Within HSE06 hybrid DFT, AgInGeO4 in I-4 is found to have a calculated largest Eg near the Fermi energy of 2.217 eV and a calculated energy gap between occupied and unoccupied states of 2.217 eV.
Within HSE12s, the (10-10) surface of Rb2LiTiCl6 in P-3m1 (12.1 Å film) is found to have a max. atomic spin moment ms of 0.873 μ_B.
Within r2SCAN meta-GGA, K4Ba4Hg4Bi3Sb in P-43m is found to have a directionally averaged hole effective mass (harmonic mean) of 0.319 m_e and an energy relative to the composition-weighted average of KBaHgBi and KBaHgSb in their F-43m forms of 0.086 meV atom⁻¹.
Within DFT-LDA, Si-site Sn (site 3 of 8) in Si₈CGe₇ in Pm, monoclinic (1 in 16) (remark: doubtful: it includes the strain energy of another functional's geometry) is found to have a substitution energy E_sub of 0.79 eV.
AgRbO₂(100) surface in C2/c, monoclinic (13.1 Å film) was studied in HISS, where its E_vac − E_CBM equals 2.83 eV.
Within GW (G0W0@r2SCAN), FeRbS₂ in C2/m, monoclinic is found to have a calculated largest Eg near the Fermi energy of 2.937 eV and a calculated energy gap between occupied and unoccupied states of 2.937 eV.
Within GGA-PBEsol, Ca-site Ir (site 1 of 2) in V₂Ca₃O₈ in C2/m, monoclinic (1 in 12) is found to have a total spin moment ms of the cell of 1 μ_B and a max. atomic spin moment ms of 0.218 μ_B.
Within PET-MAD-S 1.6 (machine-learned potential), Sn3Mg2Se2Te3 in Immm is found to have an ω_max(Γ) of the simulation cell of 220.2 cm-1.
Within r2SCAN meta-GGA, Sr₄AsPClBr in P2/m, monoclinic is found to have a G_VRH of 20.24 GPa, a Hill-averaged Young's modulus of 50.19 GPa, an energy relative to the composition-weighted average of Sr₄P₂ClBr and Sr₄As₂ClBr in their P2/m forms of -0.461 meV atom⁻¹, a νH of 0.240, a vL (polycrystal) of 3.972 km/s and a polycrystalline transverse sound velocity of 2.324 km/s.
ordered In₀.₅Ga₀.₅As(010) surface in Pmc2₁, orthorhombic (7.2 Å film) was studied in r2SCAN+D3(BJ), where its E_vac − E_VBM equals 5.03 eV.
Within r2SCAN+D3(BJ), a neutral vacant Se site (next to 3 Hg and 1 Zn) in ordered Cd₀.₃₇₅Hg₀.₃₇₅Zn₀.₂₅Se in Cmm2, orthorhombic (32-atom cell, from the pure elements) (remark: doubtful: it includes the strain energy of another functional's geometry) is found to have an energy of formation of 1.99 eV.
Neutral interstitial O in Sn₃Se₄ in R-3m, rhombohedral (28-atom cell, Se-rich) was studied in HSE06 hybrid DFT (remark: doubtful: it includes the strain energy of another functional's geometry), where its energy of formation equals -0.27 eV.
Ga₆PtHf in R-3m, rhombohedral was studied in HSE06 hybrid DFT, where its formation energy from the elements equals -0.40 eV per atom.
The (010) surface of Cd2ZnS2Te in Imm2 (6.3 Å film) was studied in r2SCAN meta-GGA, where its E_vac − E_VBM equals 5.30 eV.
Within HSE06 hybrid DFT, O-site N in Ag₂AsOF₅ in Imm2, orthorhombic (1 in 4) is found to have a lattice parameter a of 6.337 Å, a b-axis lattice constant of 7.819 Å, a lattice parameter c of 6.606 Å, a mean shortest interatomic distance from the doping site of 1.816 Å and a per-atom volume change ΔV/V0 of 0.747 %.
A neutral He interstitial in ScHf3Ir12 in P4/mmm (32-atom cell, from the pure elements) was studied in MACE-MPA-0 (machine-learned potential), where its energy of formation equals 0.58 eV.
A (100) film of Sr2Ni3 (about 8 Å thick) was studied in HISS (remark: doubtful: the cells may be in different spin or electronic states, so their differences needn't come from the stated change), where its density of states within about 0.2 eV of the Fermi energy equals 0.616 states/eV per atom.
NbMg₄SbAs₆ in Cm, monoclinic was studied in r2SCAN meta-GGA, where its formation energy from the elements equals -0.39 eV per atom.
Within r2SCAN meta-GGA, MgScZrIr in F-43m is found to have a volume per atom of 18.8 Å3/atom.
KTl2Br3 in Immm was studied in r2SCAN meta-GGA, where its directionally averaged hole effective mass (harmonic mean) equals 0.693 m_e.
A neutral vacant Co site in Al₃Co₂Ti in P4/mmm, tetragonal (24-atom cell) was studied in r2SCAN meta-GGA, where its average outward displacement of the defect's nearest neighbors equals -0.040 Å and its max. displacement of host atoms equals 0.062 Å.
HfMoN in P3m1 was studied in GGA-PBEsol, where its density of states within about 0.4 eV of the Fermi energy equals 0.341 states/eV per atom.
A neutral Te interstitial in Pd₂SbTe₃ in P-3, trigonal (36-atom cell, from the pure elements) was studied in HSE06 hybrid DFT (remark: doubtful: it includes the strain energy of another functional's geometry), where its energy of formation equals 1.60 eV.
The (001) surface of Fe3N2 in Pnma (5.5 Å film) was studied in HISS (remark: doubtful: this k-mesh is coarse for a metal), where its E_vac − EF equals 4.41 eV.
Rh-site Ru (site 1 of 2) in Rh₃Ir in I4/mmm, tetragonal (1 in 24) was studied in r2SCAN meta-GGA, where its substitution energy E_sub equals 0.08 eV.
CoAg2Cu2 in I4/mmm was studied in MACE-MPA-0 (machine-learned potential), where its formation energy from the elements equals 0.17 eV per atom.
Within HSE06 hybrid DFT, Ca2RhIn3 in P63/mmc (remark: doubtful: it includes the strain energy of another functional's geometry) is found to have a formation energy from the elements of -0.56 eV per atom.
ordered TaSe₀.₂₅S₂.₇₅ in Pm, monoclinic was studied in r2SCAN+rVV10, where its optical transition energy (median) equals 3.263 eV.
Within HSE12, SnTiZr(100) surface in P4/nmm, tetragonal (9.9 Å film) is found to have an E_vac − EF of 3.98 eV.
Cu₄NiCo in P3m1, trigonal was studied in EAM (force field) (remark: without LO-TO splitting), where its highest phonon wavenumber at q = 0 (without LO–TO splitting) equals 299 cm-1.
Within PET-MAD-S 1.6+D3(BJ) (machine-learned potential), AuNaI₃ in C2/m, monoclinic is found to have a bulk elastic modulus of 16 GPa.
A neutral vacant I site (next to 1 Bi, 8 I, 4 O and 4 Y) in BiYO₂I₂ in P4mm, tetragonal (24-atom cell, from the pure elements) was studied in optB86b-vdW (remark: doubtful: it includes the strain energy of another functional's geometry), where its energy of formation equals 3.79 eV.